With HSE06 hybrid DFT, we obtain for LiSc4Ir2 (R-3m) a calculated band gap of 0.00 eV.
Calculations on CH2ClI (Pna21) (at 2 GPa) with r2SCAN+D3(BJ) yield a calculated band gap of 3.35 eV.